Computed values

HSE06+D3 run on trigonal Te4As3PCl4 (P3m1) finished: calculated band gap = 1.70 eV
HSE06 run on RbLiZnF6 (P312) (remark: doubtful: a missing or small moment may come from starting with too little spin, or none) finished: calculated band gap = 0.00 eV
HSE06 run on hexagonal Ga2AlAs3 (P6_3mc) finished: calculated band gap = 1.60 eV
LDA run on tetragonal NaLiCuPS4 (I-4) finished: calculated band gap = 1.95 eV
HSE06 run on monoclinic Au2Al2Se3Te (C2) finished: calculated band gap = 1.92 eV
HSE06 run on tetragonal ZnZr (P4/nmm) finished: calculated band gap = 0.00 eV
N12-SX run on cubic Y2CuGa (Fm-3m) finished: calculated band gap = 0.00 eV
HSE06 run on orthorhombic TiNi (nickel titanium) (Pnma), keeping the TiIr lattice finished: calculated band gap = 0.00 eV; vs measured: unstrained TiNi (phase not stated): band gap 0 eV (metallic, no gap)